1. BaNi<sub>2</sub>Al (space group Pmmn): r2SCAN mean Bader charge on barium atoms 1.15 e, mean Bader charge on nickel atoms -1.26 e, mean Bader charge on aluminum atoms 1.37 e